Calculated properties

## Si: the Si(001) surface with 1 Cl, 3 Ge and 2 Si added, structure 266dbf
PBEsol results
energy from the start: -1.46 eV